Q: What does RPBE ΔSCF on r²SCAN+rVV10 geometries give for a Ni atom (in C3NiO3; bonded to 3 C, and to 3 Rh of the surface) of the adsorbed product of the step Ni(CO)4 → Ni(CO)3* + CO* on bare Rh(111) (coverage 1.01 per nm²) (remark: its lab check passed, but had no case like this; its calibration, in a metal, may not carry over; the product may have lower forms; less sure for a transition metal in a compound)?
A: The Ni 2p3/2 core-level binding energy relative to EF (calibrated against one experimental peak) is 853.05 eV.

Task: estimate the r²SCAN+rVV10//rev-vdW-DF2 result for SiH3N(CH3)2 adsorbed on the N(CH3)2-precovered (3.5 nm⁻²), Ni/Si-terminated NiSi(111) surface (simulation cell of 1.16 nm² in the surface plane) (remark: the same calculation in rev-vdW-DF2 missed its lab check on clean surfaces; an adsorbed state may be short-lived).
Answer: E_ads (negative if bound) -0.41 eV

Task: estimate the r2SCAN result for an O atom (bonded to 4 In; 3.65 Å from the defect) at interstitial H (charge +1; as a hydroxyl; nearest metals In at 2.5 Å, In at 2.5 Å, In at 2.8 Å, In at 3.0 Å and In at 3.1 Å) in a-InGaO (In:Ga = 2:1) (remark: such values missed their lab check; a learned potential made the glass).
Answer: C_Q (e²qQ/h) of ¹⁷O 1.90 MHz and electric field gradient asymmetry parameter 0.86

Q: What does r2SCAN give for the beryllium-cadmium pair (Be_i–Cd_Ga) in wurtzite gallium mononitride (P63mc) (charge +1, C1 but nearly Cs symmetry, local vibrational mode: the highest of 7, mainly a stretch of N-Be)?
A: The kinetic energy distribution (KED) fraction for the Be atom in the defect is 0.70, the fraction of the mode's kinetic energy on one N atom 1.60 Å from the defect Be atom is 0.25 and the inclination to the c axis of the motion of the beryllium atom in the defect is 89 deg.

Q: What does r²SCAN with HSE06 band edges give for substitutional potassium on the gallium site (KGa) in cubic GaAl3P4 (P-43m) (alloy with ordered site occupancies, growth conditions best suited to forming the defect, μ_K − μ_K(elemental) = -0.84 eV, μ_Ga − μ_Ga(elemental) = -0.66 eV) (remark: not converged with the cell's size; not checked against measurements)?
A: The defect formation energy ΔHD,q (q = +2, EF = EV) is 3.84 eV, the defect formation energy ΔHD,q (q = +1, EF = EV) is 3.79 eV, the defect formation energy ΔHD,q (q = 0, EF = EV) is 4.39 eV and the defect formation energy ΔHD,q (q = -2, EF = EV) is 6.85 eV.

Q: What does HSE06+D3(BJ)//r²SCAN+rVV10 give for a single Pd adatom on 1L h-BN (remark: the same calculation in r2SCAN+rVV10 missed its lab check on metal adatoms)?
A: The adatom adsorption energy, E_ads = E(slab+atom) − E(slab) − E(atom) is -0.973 eV.

Task: estimate the HSE06+D3(BJ) result for a V_S–H complex near the a-Al2O3/1L-MoS2 interface (z = 1.5 Å into the MoS2 monolayer, with z = 0 at interface 1) (remark: one site in one model; the passivant doesn't stay bonded at the defect; its depth differs with its charge; not checked against measurements).
Answer: H binding energy at fixed charge state q = +1 (free-atom reference, positive = bound) 3.66 eV and binding energy (positive if bound) relative to a free H atom, Fermi level at the VBM of monolayer MoS2 3.66 eV

Task: estimate the r²SCAN+rVV10 result for the reaction O-H* + Ga2Cl6 → O-Ga2Cl5* + HCl (first ligand exchange) on α-phase Al2O3(0001) surface after hydroxylation, with an areal density of bridging OH of 15.3 nm⁻² (1.37 nm² slab cell) (remark: not checked against measurements; other bonds change too).
Answer: E_rxn (separated products vs. separated reactants) -1.02 eV, reaction energy from separated reactants to adsorbed products, before desorption -1.77 eV and energy needed to release the adsorbed product into the gas phase 0.74 eV

Q: What does HSE06 on r²SCAN geometries give for an O atom (bonded to 2 In and 1 Ga; 3.42 Å from the defect) at an O vacancy (charge +2; the missing O was bonded to 2 Ga and 1 Zn; nearest metals Ga at 2.0 Å, Zn at 2.5 Å, Zn at 3.1 Å, Ga at 3.2 Å and Zn at 3.4 Å) in a-InGaZnO (In:Ga:Zn = 1:3:6) (remark: such values missed their lab check; a learned potential made the glass; includes a lasting rearrangement of the glass)?
A: The C_Q (e²qQ/h) of ¹⁷O is 3.29 MHz.

Task: estimate the RPBE-D3//r²SCAN+rVV10 result for H2 on Si(110) whose top Si atoms each carry one H (adsorbed without dissociation, 0.80/nm²) (remark: not checked against measurements).
Answer: adsorption energy E_ads (negative = exothermic) -0.05 eV

Task: estimate the r2SCAN result for Hf on Ta's site in Ta5N6 (P63/mcm) (the lowest of the inequivalent sites).
Answer: net Bader charge of hafnium 2.32 e, local magnetic moment on Hf 0 Bohr magnetons, relaxation volume 2.5 Å3 and d_min(Hf-N) 2.16 Å

Q: What does HISS give for Bi on Ge's site next to S on Ge's site in diamond-cubic Ge (Fd-3m) (net spin 1 μB at charge 0 and 0 μB at charge -1) (remark: it has rearranged away from the named sites; one charge is never the lowest (negative U))?
A: The total mass-weighted distortion ΔQ (0/-1) is 5.27 amu^½ Å and the ΔR_max between charge states 0 and -1 is 0.38 Å.